RuPt₄ (R-3m) / DFT (r2SCAN) / bulk modulus: 283 GPa
CaGa2 (P63/mmc) / DFT (r2SCAN) / bulk modulus: 55 GPa
Er₂O₂(CN₂) (P-3m1) / DFT (r2SCAN) / bulk modulus: 140 GPa
Hf2FeNiIr2Al2 (P-4m2) / DFT (r2SCAN) / bulk modulus: 193 GPa
C₁₀H₁₀CdCl₂N₂ (P2₁/c) / r²SCAN+rVV10 / bulk modulus: 15 GPa
Y3In5S12 (P21/m) / DFT (r2SCAN) / bulk modulus: 64 GPa
Sc₂CrIrO₈ (Cmmm) / DFT (r2SCAN) / bulk modulus: 207 GPa
Mn₃O₂F₄ (P4₂/mnm) / r²SCAN+U / bulk modulus: 104 GPa